First-principles data

Calculations on ZnGaAsS [#160] (-1.6% (0001) biaxial strain) with MS0 yield a calculated E_gap of 1.3 eV.
Calculations on NiPt3 [P4/nmm] with optPBE-vdW yield a calculated E_gap of 0.0 eV.
With rVV10, we obtain for C8H8Br4 [#14] (under 1 GPa) a calculated E_gap of 3.0 eV.
With DSH, we obtain for C13H11Br2N2Sb [#8] (+1.6% (001) biaxial strain) a calculated E_gap of 4.4 eV.
With GW (G0W0 from PBE), we obtain for wurtzite GeC [P63mc] (-2.25% biaxial strain in the (0001) plane, other dimensions held) a calculated E_gap of 2.9 eV.
Calculations on Fe2Co3Ga intermetallic [#12] with BLYP yield a calculated E_gap of 0.0 eV.
Calculations on BaTi4O9 [Pmmn] with evGW0@r²SCAN yield a calculated E_gap of 5.0 eV. Experimentally, it has a band gap of 3.7 eV.
Calculations on NbOBr2I [#5] with evGW0@r²SCAN yield a calculated E_gap of 2.9 eV.